First-principles data

InGa₂Al₃Sb₄P₂ [#1] / vdW-DF2 (remark: doubtful: it includes the strain energy of another functional's geometry) / energy relative to the composition-weighted average of InGa₂Al₃Sb₆ and InGa₂Al₃P₆ in their R3 forms 50.29 meV/atom
InGa2Al3Sb2P4 [P1] / HSE06 (remark: doubtful: it includes the strain energy of another functional's geometry) / energy relative to the composition-weighted average of InGa₂Al₃Sb₆ and InGa₂Al₃P₆ in their R3 forms 42.78 meV/atom